HSE06 gives BaHfP2 [R-3m] a net spin moment of 0.0 μB/atom.